Computed values

r2SCAN predicts that AgBSi4N4 (P-43m) has a volume of 28.3 Å³ per atom.